Simulation summary

With r²SCAN+rVV10, we obtain for RhPBr2 in P3m1, no. 156 a hole effective mass mh* in the (001) plane of 1.4 m_e and a c-axis hole effective mass of 2.5 m_e.
Calculations on Mn2TaGa in P4/mmm, no. 123 with r2SCAN yield a reflectivity at 450 nm of 52 %, a reflectivity at 550 nm of 50 %, a reflectivity at 633 nm of 49 % and a reflectivity at 650 nm of 50 %.
With HSE06, we obtain for Rb3CdH5 in I4/mcm, no. 140 a calculated Eg^dir of 4.24 eV and a calculated band gap with SOC of 4.16 eV.
With r2SCAN, we obtain for Ca3Mg12Rh4 in P6_3/mmc, no. 194 an avg. Bader charge (Ca) of 1.30 e, an avg. Bader charge (Mg) of 1.22 e and an avg. Bader charge (Rh) of -4.62 e.
Calculations on LaPtP in P6_3/mmc, no. 194 with r2SCAN yield a La 5d PDOS at EF (states/eV/La atom) of 0.46, a La 4f PDOS at EF (states/eV/La atom) of 0.041, a Pt 5d PDOS at EF (states/eV/Pt atom) of 0.074 and a P 3p PDOS at EF (states/eV/P atom) of 0.11.
With r²SCAN+rVV10 shifted to the HSE06 gap, we obtain for FrTlCl3 in R-3, no. 148 a calculated onset energy in excess of the band gap Eg of 0.64 eV, a threshold energy for direct absorption of 10 per micrometer of 2.24 eV, a direct optical absorption coefficient α at λ = 589 nm of 0.00 per μm and a theoretical maximum power conversion efficiency of a 0.5 μm thick solar cell from direct absorption of 11.6 %.
With r²SCAN+U, we obtain for CuMgAuO4 in Imma, no. 74 an avg. Bader charge (Cu) of 1.29 e, an avg. Bader charge (Mg) of 1.76 e, an avg. Bader charge (Au) of 1.21 e and an avg. Bader charge (O) of -1.06 e.
With r2SCAN, we obtain for ScHf3C2Se2 in P3m1, no. 156 a number of 3d electrons per scandium atom in filled states of 1.8, a scandium 3d band centre (filled states only, Fermi level at zero) of -2.78 eV, a number of 5d electrons per hafnium atom in filled states of 2.9, a number of 2p electrons per carbon atom in filled states of 3.4, a carbon 2p band centre (filled states only, Fermi level at zero) of -3.39 eV and a number of 4p electrons per selenium atom in filled states of 4.6.